Calculated properties

According to HSE06 on r²SCAN geometries, an O atom (bonded to 1 In and 3 Zn; 2.73 Å from the defect) at interstitial H (charge +1; as a hydroxyl; nearest metals Zn at 2.4 Å, Zn at 2.5 Å, Zn at 2.6 Å, In at 2.7 Å and Zn at 2.9 Å) in InGaZnO₄ in the amorphous state (remark: such values missed their lab check; a learned potential made the glass; includes a lasting rearrangement of the glass) has a ¹⁷O quadrupole coupling C_Q (eQV_zz/h) of -2.65 MHz.